First-principles data

Task: estimate the PET-OMat-S (machine-learned potential) result for NbAl (Cmcm).
Answer: formation enthalpy -0.3 eV/atom

Q: What does r²SCAN give for TiSc2GeO7 (Cm)?
A: The mass density is 3.783 g cm⁻³, the mean nearest-neighbour distance is 1.836 Å, the lattice parameter a is 6.477 Å, the b-axis lattice constant is 8.811 Å, the length of lattice vector c is 5.065 Å and the β angle of the conventional unit cell is 101.8 deg.

Q: What does r²SCAN give for RhRu (P4/mmm)?
A: The bulk modulus B0 is 311 GPa.

Q: What does WC give for Ga2ScLa (Cmmm)?
A: The average DOS within approximately ±0.4 eV of the Fermi level is 0.667 states/eV per atom.

Q: What does PET-OMAD-S (machine-learned potential) give for Ti2CuAl (Amm2)?
A: The shear modulus (VRH average) is 62.20 GPa, the Hill-averaged Young's modulus is 158.4 GPa, the VRH Poisson's ratio is 0.273, the longitudinal acoustic velocity (polycrystalline average) is 6.246 km/s, the transverse acoustic velocity vT in polycrystalline form is 3.491 km/s and the Debye characteristic temperature from elastic data is 467.6 K.

Q: What does DD-RSH-CAM give for ZnAgKS2 (P2/c) (using the KAgCdS2 cell parameters)?
A: The computed E_gap is 3.8 eV.

Q: What does LDA give for In3Co2Hf3 (P-62m) (remark: doubtful: it includes the strain energy of another functional's geometry)?
A: The formation enthalpy is -0.4 eV/atom.

Q: What does GGA-PBEsol give for SnCd2O4 (C2/m) (remark: doubtful)?
A: The low-frequency dielectric constant is 15.

Task: estimate the GGA-PBEsol result for VBa2O4 (I4/mmm) (ε_biax = +1% in the (100) plane).
Answer: magnetic moment 0.1 μB/atom

Q: What does PET-OMat-S (machine-learned potential) give for IrLa2Ca (R-3m) (remark: without LO-TO splitting)?
A: The highest Γ-point phonon frequency is 132 1/cm.

Task: estimate the HSE result for PtSn2HfS8 (C2/m) (ε_biax = -1.5% in the (100) plane).
Answer: computed lowest direct bandgap 1.665 eV, strain energy 2.408 meV/atom and avg. in-plane stress (+ = tension) -1.175 GPa

Task: estimate the GGA-PBEsol result for AlIn2NSb2 (I-4m2) (remark: without LO-TO splitting).
Answer: highest Γ-point phonon frequency 353 1/cm

Task: estimate the LDA result for PdNb5 (Cmmm) (ε_biax = +2% in the (010) plane).
Answer: average DOS within approximately ±0.2 eV of the Fermi level 0.899 states/eV per atom

Q: What does GGA-PBEsol give for PtIrCa2N2 (Pmmm)?
A: The bulk modulus B0 is 123 GPa.

Task: estimate the GGA-PBEsol result for Cr3N (P6_322) (-4.5% (0001) biaxial strain, out-of-plane dimension fixed) (remark: without LO-TO splitting).
Answer: highest Γ-point phonon frequency 821 1/cm

Task: estimate the GGA-PBEsol result for SnRhSc2 (P4/mmm).
Answer: average DOS within approximately ±0.2 eV of the Fermi level 0.542 states/eV per atom, Fermi velocity averaged over the Fermi surface 4.061 10⁵ m/s, shear modulus (VRH average) 32.76 GPa, Hill-averaged Young's modulus 88.56 GPa, C11 151.9 GPa and C12 59.35 GPa

Task: estimate the HSE result for wurtzite GaN (P63mc) (+2.25% shear strain between [1-100] and [11-20]).
Answer: lowest ω_opt(Γ) (< 0 if imaginary) 143.6 1/cm

Task: estimate the r²SCAN result for K4NiSb2S8 (P-1) (remark: without LO-TO splitting).
Answer: highest Γ-point phonon frequency 407 1/cm

Q: What does GGA-PBEsol give for SnPb3STe3 (R3m) (under uniaxial strain of +1% in the [0001] direction)?
A: The computed E_gap is 0.2 eV.

Task: estimate the SevenNet-l3i5 (machine-learned potential) result for BaZrN2O8 (P-3m1).
Answer: average volume per atom 14 Å^3/atom

Task: estimate the HSE result for SnCo3CaGe (P-6m2).
Answer: average DOS within approximately ±0.2 eV of the Fermi level 0.407 states/eV per atom, shear modulus (VRH average) 70.15 GPa, Hill-averaged Young's modulus 176.4 GPa, C11 178.3 GPa, C12 59.15 GPa and C13 97.67 GPa

Task: estimate the PET-OMAD-S (machine-learned potential) result for NaSbS2 (R3m).
Answer: formation enthalpy -0.6 eV/atom

Task: estimate the HSE06+D3 result for W2HfO8 (P-3m1) (ε_biax = -1.6% in the (0001) plane).
Answer: computed lowest direct bandgap 5.297 eV, strain energy 3.670 meV/atom and avg. in-plane stress (+ = tension) -2.178 GPa

Task: estimate the PBEsol on HSE06 bands with spin–orbit coupling result for MgZn3O4 (Cmmm) (-3.6% uniaxial strain along [100]).
Answer: isotropic average of the electron mobility at T = 300 K 262.2 cm²/(V s), longitudinal electron mobility (parallel to stress, 300 K) 274.9 cm²/(V s) and average electron mobility perpendicular to the stress at 300 K 255.9 cm²/(V s)